DFT-HSE06 gives the Mg(Si)-P(Si) complex in low quartz (SiO₂) (charge 0, spin 1/2, about C1 symmetry, nucleus: Si with 4 O at 1.58 to 1.64 Å, 4.02 Å from the atom with the most spin) (remark: HSE06, which gave the structure, may spread the hole too far; the isotropic part lacks core polarization) an isotropic ²⁹Si hyperfine coupling a of 6.91 MHz and an axial ²⁹Si hyperfine coupling b (A∥ = a + 2b) of -0.75 MHz. r²SCAN-D4//ωB97X-D3(BJ) predicts that the gas-phase dissociation MgH(OiPr) → Mg(OiPr) + H (remark: not checked against measurements) has a bond dissociation energy at 0 K of 2.81 eV. r²SCAN+rVV10 predicts that the reaction Hf-N + H2O → Hf-OH + H-N of one molecule with one Hf-N bond in a-Hf₂Si₂O₅N₂ (at one 2.17 Å bond picked as typical, with the attacked Hf bonded to 3 N and 5 O, and the leaving N to 1 Si and 3 Hf at angles of 90°, 109° and 125° to the bond) (remark: barely checked against measurements; a learned potential made the glass; other bonds change too; probably about 0.2 eV too low, to judge by coupled cluster on molecules; the search is unsure in glasses with a metal; the attacked bond doesn't fully break; a higher saddle may lie on the way) has a transition-state energy (relative to the free gas and the empty glass) of 0.64 eV and an activation barrier (from the molecule's lowest state beside the bond) of 0.93 eV. LC-ωPBE-D3(BJ)/SMD//B3LYP-D4 gives the aqueous hydrolysis of the silicon model compound Si(OH)₃-SiH₃ at the Si-Si bond (in neat water with 6 additional explicit waters, associative route) (remark: this method missed its lab check; in ωB97M-V/SMD it lies below a neighboring minimum, so is no barrier from that side) a Gibbs energy of the first transition state relative to the separated reactants (Si-O forms and H transfer, 25 °C) of 70.9 kJ/mol. PBE0-D3(BJ)//ωB97X-D3(BJ) predicts that gaseous IrMe3 (name: trimethyliridium) (remark: not checked against measurements) has a vertical ionization energy of 7.45 eV, an adiabatic ionization energy of 7.41 eV, an adiabatic electron affinity of 0.43 eV and an anion vertical detachment energy of 1.59 eV. r²SCAN+rVV10 gives the reaction Al* + CO(g) → Al(CO)* at a top Al atom (originally bonded to 5 F) on α-AlF₃(011̄2) (CN = 5 site) (1.92 nm² surface cell) (remark: not checked against measurements) a reaction energy of the ligand's uptake of -1.01 eV. r²SCAN+rVV10 predicts that Co(acac)3 on hydroxylated α-Al₂O₃(0001) (15.3 bridging OH/nm²) (molecular adsorption, coverage 0.73 nm⁻²) has a net Bader charge on the adsorbate of -0.02 e and a vacuum level shift on adsorption of 0.24 eV. rev-vdW-DF2//r²SCAN+rVV10 predicts that the reaction AsH3(g) → AsH2* + H* (dissociative adsorption) at the two atoms of one dimer (bare Si and bare Si) on clean Si₀.₂₅Ge₀.₇₅(001)-(2×1) (2.51 nm² surface cell) (remark: not checked against measurements; one random arrangement of the alloy) has an adsorption energy before reaction (negative if bound) of -0.81 eV and a reaction energy (from the separated reactants to the product) of -2.16 eV. DFT (LDA) predicts that polar orthorhombic Hf₀.₅Zr₀.₅O₂ whose cation sites are 3.12% La and 3.12% Y, with 1.56% of the O sites vacant to compensate (relaxed lattice parameters and positions (zero stress), one Hf₁₅Zr₁₅LaYO₆₃ SQS, no configurational averaging) (remark: not checked against measurements) has a lattice constant a of 5.214 Å, a lattice constant b of 5.013 Å and a lattice constant c of 5.046 Å. RPBE ΔSCF on r²SCAN+rVV10 geometries predicts that a C atom (bonded to 2 H, N and C; C-N 1.47 Å, C-C 1.52 Å; one of 3 alike) of intact adsorbed Hf(NEtMe)4 on bare Ru(0001) surface (coverage 0.63 × 10¹⁴ cm⁻²) (remark: not checked against measurements) has a core-level C 1s binding-energy shift (relative to C bonded to 2 H, N and C in gaseous Hf(NEtMe)4, after adding the adsorbate-free surface's work function) of -0.52 eV. r²SCAN+rVV10 gives SiH4 adsorbed on unpassivated, adsorbate-free p(2x2) Si(100) with asymmetric surface dimers (1.18 nm² supercell) a change in the cell's dipole moment on adsorption (positive if its positive end points outward) of 0.26 e Å, a zero-point correction to the adsorption energy of 0.04 eV and a harmonic entropy of adsorption (250 °C, 1 bar) of -123 J/(mol K). rev-vdW-DF2 gives the (2 0 1) PdAl surface in P2₁3 (outer planes as cut: Pd/Pd/Pd/Pd at depths of 0.0/0.2/0.6/0.8 Å) (remark: not checked against measurements) a surface energy (at mid-range chemical potentials) of 2.1 J/m2, a surface energy (Al-poor limit) of 1.9 J/m2 and a surface energy (Al-rich limit) of 2.4 J/m2. PBE0-D3(BJ)/SMD//B3LYP-D4 gives the aqueous hydrolysis of the silicon model compound Si(OH)₂F-SiH₃ at the Si-Si bond (in neat water with 3 additional explicit waters, associative route) (remark: this method missed its lab check) a Gibbs energy of the reactant complex relative to the separated reactants (25 °C) of 3.3 kJ/mol, a Gibbs energy of the first transition state relative to the separated reactants (Si-O forms and H transfer, 25 °C) of 51.2 kJ/mol, a Gibbs energy of the intermediate relative to the separated reactants (adduct, 25 °C) of 46.0 kJ/mol, a Gibbs energy of the second transition state relative to the separated reactants (Si-Si breaks and 3 H transfers, 25 °C) of 81.4 kJ/mol and a Gibbs energy of the product complex relative to the separated reactants (25 °C) of -90.3 kJ/mol. B2GP-PLYP-D3(BJ)//ωB97X-D3(BJ) gives O⁺ fragment ion production via e⁻ + WO₂(OH) → WO(OH) + O⁺ + 2e⁻ in the gas phase (remark: not checked against measurements) a thermochemical threshold energy at 0 K of 21.04 eV. HSE06 ΔSCF on r²SCAN geometries predicts that an O atom (neighbours Zn at 1.97 Å (which has 4 O), Ga at 1.99 Å (5 O), In at 2.13 Å (5 O), Zn at 2.16 Å (5 O)) in amorphous InGaZnO₄ (melt-quench model no. 2, without defects) (remark: not checked against measurements; a learned potential made the glass) has a core-level O 1s binding-energy shift (relative to its element's mean in the defect-free film) of -0.11 eV. rev-vdW-DF2 gives CH₂C(O)CC(C)O adsorbed on the Mo (110) facet (remark: this method missed its lab check) a formation energy (against CH4(g), H2O(g) and H2(g)) of 4.46 eV. one-shot HSE06 on r²SCAN+rVV10 orbitals and geometries predicts that a free-standing (110) film of 4 cation layers cut from cubic (fluorite, Fm-3m) CeO2 (bare) (remark: this method missed its lab check; the k-mesh can miss a band edge) has an ionisation energy (from the bulk band edge, mean of both faces) of 6.08 eV. transition-state theory on r²SCAN+rVV10 (no better than guessing on published processes) predicts that the initial uptake of (1,3-cyclohexadiene)(p-cymene)ruthenium with no inhibitor on bare Ru(0001) as against amorphous HfO₂ with 6.7 × 10¹⁴ OH/cm² (precursor partial pressure 10 Pa) (remark: this method missed its lab check on sticking probabilities; first steps on ideal surfaces, not a film's selectivity; one patch of a glass that a learned potential made; the limits are for a further step that takes 1 s or no time; this approach missed its lab check on selectivity; uptake on HfO2 may be too low; uptake on Ru(0001) may be too high) has a lower limit of log10 of the uptake rate on Ru(0001) over that on HfO2 (150 °C) of 0.0, a lower limit of log10 of the uptake rate on Ru(0001) over that on HfO2 (250 °C) of 3.5, a lower limit of log10 of the uptake rate on Ru(0001) over that on HfO2 (350 °C) of 4.0, a upper limit of log10 of the uptake rate on Ru(0001) over that on HfO2 (150 °C) of 8.8, a upper limit of log10 of the uptake rate on Ru(0001) over that on HfO2 (250 °C) of 11.0 and a upper limit of log10 of the uptake rate on Ru(0001) over that on HfO2 (350 °C) of 12.5. r²SCAN ΔSCF on r²SCAN+rVV10 geometries gives a C atom (in C2H5O; bonded to 2 H, O and C) of reacted EtOH (split into C2H5O (on Ta) and H (on Ta)) on bare Ta(110) surface (coverage 0.81 × 10¹⁴ cm⁻²) (remark: not checked against measurements; other products may be lower) a core-level C 1s binding-energy shift (relative to C bonded to 2 H, O and C in gaseous EtOH, after adding the adsorbate-free surface's work function) of -1.11 eV, an initial-state part of the C 1s shift (relative to C bonded to 2 H, O and C in gaseous EtOH, after adding the adsorbate-free surface's work function) of 1.66 eV and a final-state (screening) part of the C 1s shift (relative to C bonded to 2 H, O and C in gaseous EtOH, after adding the adsorbate-free surface's work function) of -2.77 eV. rev-vdW-DF2 gives SiOCH(CH2N(CH3)2)(CH3) adsorbed on Ni/Si-terminated NiSi(111) a net Bader charge on the adsorbate of -0.01 e, a work function change on adsorption (one adsorbate per 1.16 nm²) of -1.26 eV and a highest harmonic wavenumber of the adsorbate of 3044 cm-1. PBEsol ΔSCF on r²SCAN+rVV10 geometries predicts that a Co atom (bonded to 7 C, and to Si of the surface) of intact adsorbed CoCp(CO)2 on CoSi₂(111) without adsorbates, its outer trilayer consisting of one Co plane between two Si planes (coverage 0.91 × 10¹⁴ cm⁻²) (remark: its lab check passed, but had no case like this; partly dissociated, with a bond stretched by over 18%; less sure for a transition metal in a compound) has a core-level Co 2p3/2 binding-energy shift (relative to the substrate's own line) of 0.99 eV. vdW-DF2 gives (2,4-dimethylpentadienyl)(ethylcyclopentadienyl)ruthenium adsorbed on bare β-Mo2N(001) (molecular adsorption, coverage 0.69 nm⁻²) (remark: the same calculation in r2SCAN+rVV10 missed its lab check; partly dissociated, with a bond stretched by over 18%; the surface is metastable, as it has a lower form) an adsorption energy (negative if bound) of -1.96 eV. DFT-HSE06 gives a Niᵢ center in cubic AlAs (atoms exchanged with reservoirs of the pure elements) (remark: a lower state may be missing; a hybrid suits this metal reservoir poorly; not checked against measurements) a formation energy with Fermi level in mid gap of 1.03 eV, a most stable charge with Fermi level in mid gap of 0.00 e, a formation energy with Fermi level at valence band top (charge +1) of 0.07 eV and a formation energy with Fermi level at valence band top (charge 0) of 1.03 eV. ωB97M-V/SMD//B3LYP-D4 gives the third transition state in the aqueous cleavage of the Si-Si bond of SiH2(SiH3)-SiH3 (a cluster model of silicon) by F⁻ with NH4⁺ (3 further explicit waters, etchant at 1 mol/L, its parts already together, associative path; at this point: Si-O forms and 2 H transfers) an intrinsic atomic orbital charge on the central Si of 0.89 e, an intrinsic atomic orbital charge on the leaving Si of 0.01 e and a Si-O Wiberg bond order (forming bond) of 0.14. ωB97M-V//ωB97X-D3(BJ) gives the gas-phase dissociation Si(iPr)Cl3⁻ → Si(iPr)Cl2 + Cl⁻ (remark: not checked against measurements) a dissociation energy at 0 K of 1.55 eV. TASK gives an O vacancy decorated with NH near the interface of amorphous HfO₂ on amorphous InGa₃Zn₂O₈ (0.7 Å from interface 1 on the amorphous InGa₃Zn₂O₈ side) (remark: one site in one model; shallow levels aren't counted; the passivant doesn't stay bonded at the defect; includes a wider rearrangement of the stack) a stable charge with the Fermi level at the VBM of amorphous InGa3Zn2O8 of 4 e and a stable charge with the Fermi level at the CBM of amorphous InGa3Zn2O8 of 0.00 e. optB88-vdW on rev-vdW-DF2 geometries predicts that an ordered monolayer of the phosphonic acid C11H25O3P (R-PO(OH)2 → RPO3H* + H*, R = undecyl, H* on a surface anion) on clean Cu₂O(111) (coverage 3.23 molecules nm⁻², 1 per surface cell) (remark: not checked against measurements; a non-stoichiometric surface may be more stable; includes a rearrangement of the surface) has a reaction energy per molecule (from the uncoated surface and the gas, negative if favourable) of -3.47 eV. DFT-PBEsol gives Lu-doped tetragonal (P42/nmc) HfO₂ with Lu on 18.8% of cation sites and compensating vacancies on 4.69% of O sites (relaxed lattice parameters and positions (zero stress), one Hf₂₆Lu₆O₆₁ SQS, no configurational averaging) (remark: the same calculation in r2SCAN+rVV10 missed its lab check; the tetragonal cell is distorted, and is tetragonal only on average; nearer to cubic than to tetragonal) a mean static permittivity (at fixed strain) of 28.2, a lowest principal static permittivity (at fixed strain) of 25.8, a middle principal static permittivity (at fixed strain) of 28.1 and a highest principal static permittivity (at fixed strain) of 30.8. rev-vdW-DF2 predicts that the surface reaction SiN(CH₃)₂_ads → N(CH₃)₂_ads + Si_ads on CoSi(100) terminated by both Co and Si atoms (remark: not checked against measurements) has a reaction energy (each species adsorbed separately) of -0.20 eV. DFT-r2SCAN predicts that Mo impurity in ZrB₂ in P6/mmm (element-rich limits at μi = μi(pure element) or where a vacancy formation energy reaches zero, other compounds neglected) (remark: not checked against measurements; may not be converged with the cell's size; this route is in doubt) has an equilibrium activation energy of diffusion as an interstitial, from its most stable site (Zr-rich) of 11.25 eV and an equilibrium activation energy of diffusion as an interstitial, from its most stable site (B-rich) of 14.45 eV. r²SCAN+rVV10 gives Ca-doped tetragonal (P42/nmc) Hf₀.₅Zr₀.₅O₂ with Ca on 3.12% of cation sites and compensating vacancies on 1.56% of O sites (epitaxially strained to the (001) plane of the polar phase at -1% biaxial strain, in its own lowest-energy orientation, single Zr₁₆Hf₁₅CaO₆₃ SQS) a volume per cation site of 33.07 Å³ and a mean in-plane stress (positive if tensile) of -3.2 GPa. PBE0-D3(BJ)//ωB97X-D3(BJ) predicts that the product-side complex on the gas-phase ligand-exchange pathway from HfF₄ + SiH₂Cl₂ to HfHF₃ + SiHCl₂F (S = 0) (remark: not checked against measurements) has an enthalpy at 298 K relative to the separated reactants of 51.0 kJ/mol.